First-principles data

Compound & Case & Theory & Remark & Quadrupole coupling C_Q of ⁶⁷Zn [MHz] \\
\hline
underdense amorphous InGaZnO$_{4}$ of density 5.53 g/cm³ & Zn atom (bonded to 5 O at 1.96 to 2.50 Å), defect-free, quenched sample 8 & r2SCAN with semicore states & such values missed their lab check; a learned potential made the glass & -15.1 \\